## GdB$_2$C (No. 141)
r2SCAN meta-GGA results
modulus of rigidity: 108 GPa
modulus of elasticity: 263 GPa

## NaOH·2H2O (Pmm2)
r2SCAN+rVV10 results
smallest principal value of the conduction-band effective mass tensor: 0.49 m0
electron effective mass in the heaviest direction: 0.52 m0
electron DOS mass: 0.51 m0
energy of the next band above the CBM at the same k-point, relative to the CBM: 2.26 eV
minimum CB to CB+1 separation ΔE$_{min}$ around the CBM: 1.73 eV
minimum eigenvalue of the hole effective-mass tensor: 1.27 m0

## SbAs$_7$ (No. 6)
r2SCAN+rVV10 results
volume per atom: 24.5 A^3/atom

## Al$_2$SiO$_2$N$_2$ (No. 11)
r2SCAN meta-GGA results
formation enthalpy: -2.21 eV per atom

## KYSn (Pnma)
r2SCAN meta-GGA results
ρ$_{calc}$: 3.85 g/cm³
energy relative to the most stable decomposition products: 110 meV/atom
cohesive energy (E$_{coh}$): 3.22 eV per atom

## monoclinic K2PdI2Br4 (Cm, No. 8)
r2SCAN meta-GGA results
ρ$_{calc}$: 4.21 g/cm³
energy relative to the most stable decomposition products: 21 meV/atom
cohesive energy (E$_{coh}$): 2.54 eV per atom

## hafnium nitride chloride (No. 166)
r2SCAN+rVV10 results
net magnetic moment μ: 0.00 Bohr magnetons per atom

## RbIF$_6$ (No. 186)
GGA-PBE results
computed E$_g$^dir: 4.40 eV

## CaFeN$_2$ (No. 122)
r2SCAN meta-GGA results
volume per atom: 12.4 A^3/atom

## Ti$_4$VAlTe$_2$ (No. 140)
r2SCAN meta-GGA results
modulus of rigidity: 61 GPa
modulus of elasticity: 156 GPa

## Cs2TiO2S (Cmcm)
r2SCANh results
computed E$_g$^dir: 3.84 eV
ρ$_{calc}$: 4.52 g/cm³
energy relative to the most stable decomposition products: -7 meV/atom

## Cd2MnBr6 (P-31m)
r2SCAN+rVV10 results
highest magnetic moment on any atom: 4.51 μB
saturation magnetic polarisation J$_s$: 0.00 T
energy advantage of parallel spin alignment over the best alternative arrangement: -1 meV per magnetic atom